Calculated properties

compound	case	theory	remark	result
clean TiN(100) slab	surface Ti atom (bonded to 5 N, and to S of the adsorbate; level with the adsorbate-free surface's top heavy atom; one of 2 alike) beside reacted SF4 (split into FS (on Ti) and 3 × F (on Ti)), coverage 0.86 per nm²	r²SCAN ΔSCF on r²SCAN+rVV10 geometries	its lab check passed, but had no case like this; other products may be lower	XPS chemical shift of Ti 2p3/2 from the substrate component 0.26 eV; Ti 2p3/2 BE shift from the substrate line (initial-state part only) 0.32 eV; ΔBE_final(Ti 2p3/2) vs. substrate peak -0.06 eV
hydroxylated anatase TiO2(001), with 4.7 terminal OH per nm²	surface Ti atom (bonded to 5 O, and to N of the adsorbate; 1.5 Å below the adsorbate-free surface's top heavy atom; one of 2 alike) beside the adsorbed product of the step O-H* + Zr(NMe2)4 → O-Zr(NMe2)3* + HNMe2, coverage 0.78 per nm²	PBEsol ΔSCF on r²SCAN+rVV10 geometries	its lab check passed, but had no case like this; the real surface's full reconstruction is left out; the product may have lower forms; less sure, as electrons probably drifted into a level that the hole pulls down; less sure for a transition metal in a compound	XPS chemical shift of Ti 2p3/2 from the substrate component -0.33 eV
Cl-terminated Si(100)-(2×1) (one Cl per dimer atom)	Ti atom (in I3Ti; bonded to 3 I, and to Cl of the surface) of reacted TiI4 (split into ClI3Ti (with Cl from the slab, with no bond to the surface) and I (on Si)), coverage 0.85 per nm²	PBEsol ΔSCF on r²SCAN+rVV10 geometries	not checked against measurements; other products may be lower; less sure, as electrons probably drifted into a level that the hole pulls down; less sure for a transition metal in a compound	core-level Ti 2p3/2 binding-energy shift (relative to Ti bonded to 4 I in gaseous titanium tetraiodide) -0.72 eV
clean C54-TiSi₂(001) slab	surface Ti atom (bonded to 6 Si, and to C of the adsorbate; 0.1 Å below the adsorbate-free surface's top heavy atom; one of 2 alike) beside reacted CF (split into C (on Si and Ti) and F (on Ti)), coverage 0.64 per nm²	RPBE ΔSCF on r²SCAN+rVV10 geometries	its lab check passed, but had no case like this; the thin slab distorts; the surface is metastable, as it has a lower form; other products may be lower	XPS chemical shift of Ti 2p3/2 from the substrate component 0.45 eV
bare W(110)	Ti atom (in Cl2Ti; bonded to 2 Cl, and to 4 W of the surface) of the adsorbed product of the step TiCl3* → TiCl2* + Cl* (earlier: TiCl4 dissociates at its bond to Cl), coverage 0.88 per nm²	PBEsol ΔSCF on r²SCAN+rVV10 geometries	not checked against measurements; the product may have lower forms; less sure for a transition metal in a compound	XPS chemical shift of Ti 2p3/2 vs. Ti bonded to 4 Cl in TiCl₄(g) (adsorbate-free surface work function added) -5.68 eV
pristine molybdenum (110) substrate	Ti atom (bonded to 4 F, and to Mo of the surface) of intact adsorbed TiF4, coverage 0.89 per nm²	PBEsol ΔSCF on r²SCAN+rVV10 geometries	not checked against measurements; less sure for a transition metal in a compound	XPS chemical shift of Ti 2p3/2 vs. Ti bonded to 4 F in TiF₄(g) (adsorbate-free surface work function added) -6.82 eV